Compound, Symmetry, Case, Method, Remark, Result
(110)-oriented YTi₂Rh₃ surface, "P4/mmm, no. 123", 8.7 Å slab, HSE, doubtful: it includes the strain energy of another functional's geometry, surface energy per unit area 1.67 J m-2
GdPt2Ge2, P4/nmm, -, PET-OMat-S (machine-learned potential), -, single-crystal elastic constant C44 44.94 GPa; VRH Poisson's ratio 0.413; aggregate compressional wave velocity V_P 3.570 km/s; v_t (polycrystal) 1.375 km/s; elastic Debye temperature θ_D 174.0 K
IrSn, "P3̄m1, no. 164", "Ru-for-Ir substitution (RuIr), 1/18 substitution", HSE, doubtful: it includes the strain energy of another functional's geometry, ΔE_sub 0.74 eV
(100)-oriented In₃Al₂P₅ surface, "C2/m, no. 12", 16.2 Å slab, LDA, doubtful, DOS near E_F (about ±0.2 eV) 0.303 states/eV per atom
MgCu3Ga2, P63/mmc, "Sn substituting for Mg, 1 in 6", r²SCAN, -, a-axis length 4.114 Å; lattice constant c 11.82 Å; average nearest-neighbor distance at the 14-coordinate dopant site 2.953 Å; ΔV/V (per-atom volumes) 2.055 %
SrCa₂Ir, "Cmcm, no. 63", -, GGA-PBEsol, -, elastic Debye temperature θ_D 194.1 K
Sr₂Pd₄InAs₃, "C222, no. 21", -, GGA-PBEsol, -, DOS near E_F (about ±0.4 eV) 0.529 states/eV per atom
NbCoNi3Ag, R3m, -, r²SCAN, -, formation enthalpy -0.03 eV per atom
(101̄0)-oriented InSbTe₂ surface, "R3̄m, no. 166", 7.7 Å slab, optB86b-vdW, doubtful: it includes the strain energy of another functional's geometry, surface energy per unit area 0.43 J m-2
BaMnN3, Cmcm, "(100) surface, 4.2 Å film", r²SCAN, -, DOS near E_F (about ±0.2 eV) 0.351 states/eV per atom
La₂NiGa₁₀, "I4/mmm, no. 139", "neutral vacant Ga site (VGa) (site 3 of 4), supercell size: 26 atoms", HSE, -, DOS near E_F (about ±0.4 eV) 0.240 states/eV per atom
RhPtNi2Ge2, P4mm, -, MACE-MPA-0 (machine-learned potential), -, formation enthalpy -0.40 eV per atom
(110)-oriented Au₂Sn surface, "I4/mmm, no. 139", 13.1 Å slab, HSE, -, WF 4.57 eV
Ba₂SiS₄, "Ama2, no. 40", -, PET-OMat-S (machine-learned potential), -, formation enthalpy -1.58 eV per atom
Cd₃HgSe₂S₂, "Amm2, no. 38", -, MS2, -, directionally averaged hole effective mass (harmonic mean) 0.179 m_0; mixing enthalpy with respect to Amm2 Cd₃HgS₄ and Amm2 Cd₃HgSe₄ 5.252 meV atom⁻¹
ScPdNiSi₃, "C2/m, no. 12", "Ag-for-Pd substitution (AgPd), 1/8 substitution", HSE, -, DOS near E_F (about ±0.4 eV) 0.304 states/eV per atom